DFT results

Crystal	Theory	Ev(BaTiSi3O9) - Ev(Pb3O4) [eV]	Ec(BaTiSi3O9) - Ec(Pb3O4) [eV]
BaTiSi3O9 (0001) (P-6c2)/Pb3O4 (110) (Pbam) heterostructure	r2SCAN+rVV10 with HSE06 band edges	-1.69	1.64